At the HSE06+D3(BJ) level, ScSbSe₃ (P2₁/m) shows a computed energy band gap of 0.99 eV.